ZrAl<sub>4</sub>GeS<sub>10</sub> (Amm2) was studied in SevenNet-0 (machine-learned potential), where its lowest optical phonon at the zone centre (negative if imaginary) equals 29.16 cm⁻¹.
NiFe<sub>5</sub>Mn<sub>2</sub> (P4mm) was studied in MACE-MPA-0 (machine-learned potential), where its lowest optical phonon at the zone centre (negative if imaginary) equals 100.6 cm⁻¹.
Within r²SCAN+rVV10, C<sub>12</sub>H<sub>36</sub>Cl<sub>12</sub>O<sub>6</sub>S<sub>6</sub>Tc<sub>3</sub> (P-1) is found to have a lowest optical phonon at the zone centre (negative if imaginary) of 28.63 cm⁻¹.
CsH (Pm-3m) (+2% biaxial strain in the (111) plane) was studied in DFT (PBEsol), where its lowest optical phonon at the zone centre (negative if imaginary) equals 308.5 cm⁻¹, its mean electronic relative permittivity equals 3.879, its long-wavelength refractive index (mean over directions) equals 1.970 and its birefringence (extraordinary less ordinary index) equals -0.004. Measurements on unstrained CsH (Fm-3m) find a refractive index of 1.28 (at 589 nm).